We ran HSE06 hybrid DFT on ruthenium at the zirconium position in baddeleyite (zirconium dioxide) (charge -3, spin 1/2, about C1 symmetry, nucleus: Zr with 7 O at 2.12 to 2.30 Å and 1 Ru at 2.68 Å, 2.68 Å from the atom with the most spin) (remark: not checked against measurements; this charge is never the stable one) and found that its ⁹¹Zr quadrupole coupling constant C_Q is 20.1 MHz and its η is 0.88. When Sr on Hf's site in HfZrO4 (space group Pc) (polar orthorhombic phase, Hf and Zr in alternate (001) planes, charge -1, spin 1/2, about C1 symmetry, nucleus: Zr with 7 O at 2.01 to 2.35 Å, 2.1 Å from the atom with the most spin) is calculated with HSE06 hybrid DFT (remark: this charge is never the stable one), the ⁹¹Zr quadrupole coupling constant C_Q is -13.8 MHz, the η is 0.86, the local spin population from Voronoi analysis is -0.013 electrons, the net s-electron spin within the atom's projector augmented-wave sphere is -0.003 electrons, the atomic p spin population ρ_p (PAW sphere) is -0.001 electrons and the d-projected spin magnetization within the atom's PAW sphere is -0.010 electrons.